First-principles data

formula & symmetry & functional & remark & result \\
\hline
K2NaAlP2 & Ibam & G0W0 with the Bethe-Salpeter equation (from r2SCAN) & - & lowest direct exciton energy (G0W0+BSE) 2.78 eV; calculated exciton binding energy E$_{b}$ accounted for in the optical band gap 0.29 eV \\
monoclinic NdKSiS$_{4}$ & P2$_{1}$ & G0W0 with the Bethe-Salpeter equation (from r2SCAN) & 4f levels left out & lowest direct exciton energy (G0W0+BSE) 4.00 eV; calculated exciton binding energy E$_{b}$ accounted for in the optical band gap 0.57 eV \\
hexagonal ScHBr$_{2}$ & P6$_{3}$/mmc & G0W0 with the Bethe-Salpeter equation (from r2SCAN) & - & lowest direct exciton energy (G0W0+BSE) 4.04 eV; calculated exciton binding energy E$_{b}$ accounted for in the optical band gap 0.48 eV \\
monoclinic Ga$_{2}$B$_{3}$P$_{5}$O$_{20}$ & C2 & G0W0 with the Bethe-Salpeter equation (from r2SCAN) & - & lowest direct exciton energy (G0W0+BSE) 8.33 eV; calculated exciton binding energy E$_{b}$ accounted for in the optical band gap 1.28 eV \\
BeSiO3 & Pbcm & G0W0 with the Bethe-Salpeter equation (from r2SCAN) & - & lowest direct exciton energy (G0W0+BSE) 8.57 eV; calculated exciton binding energy E$_{b}$ accounted for in the optical band gap 0.96 eV \\
triclinic Sr$_{3}$Ga$_{4}$O$_{9}$ (strontium gallium oxide) & P-1 & G0W0 with the Wannier-Mott model (from r2SCAN) & - & lowest direct exciton energy (G0W0+BSE) 5.09 eV \\
rhombohedral Rb$_{2}$Ti$_{2}$O$_{5}$ (rubidium titanium oxide) & R32 & G0W0 with the Bethe-Salpeter equation (from r2SCAN) & - & lowest direct exciton energy (G0W0+BSE) 4.78 eV \\
trigonal Pb$_{3}$Mg$_{3}$TeO$_{14}$P$_{2}$ & P321 & G0W0 with the Bethe-Salpeter equation (from r2SCAN) & - & lowest direct exciton energy (G0W0+BSE) 5.41 eV; calculated exciton binding energy E$_{b}$ accounted for in the optical band gap 0.56 eV \\
orthorhombic Li$_{2}$Cl$_{2}$O$_{6}$ & Pmn2$_{1}$ & G0W0 with the Bethe-Salpeter equation (from r2SCAN) & - & lowest direct exciton energy (G0W0+BSE) 4.18 eV; calculated exciton binding energy E$_{b}$ accounted for in the optical band gap 3.49 eV \\
CsRbS & F-43m & G0W0 with the Bethe-Salpeter equation (from r2SCAN) & - & lowest direct exciton energy (G0W0+BSE) 3.46 eV; calculated exciton binding energy E$_{b}$ accounted for in the optical band gap 0.64 eV \\
monoclinic Ba$_{2}$AlH$_{7}$ (barium aluminum hydride) & C2/c & G0W0 with the Bethe-Salpeter equation (from r2SCAN) & - & lowest direct exciton energy (G0W0+BSE) 4.58 eV; calculated exciton binding energy E$_{b}$ accounted for in the optical band gap 0.62 eV \\
triclinic Al$_{2}$Rb$_{2}$Se$_{3}$S & P1 & G0W0 with the Wannier-Mott model (from r2SCAN) & - & lowest direct exciton energy (G0W0+BSE) 4.57 eV \\